{"compound": "gas-phase dissociative ionization e⁻ + P(OMe)2 → P(OMe)⁺ + OCH3 + 2 e⁻", "method": "PBE0-D3(BJ)//ωB97X-D3(BJ)", "remark": "not checked against measurements", "thermodynamic threshold energy at 0 K [eV]": 11.46}
{"compound": "gas-phase ion-pair formation e⁻ + SiH3(NsBu2) → SiH2(NsBu2)⁺ + H⁻ + e⁻", "method": "PBE0-D3(BJ)//ωB97X-D3(BJ)", "remark": "not checked against measurements", "thermodynamic threshold energy at 0 K [eV]": 8.97}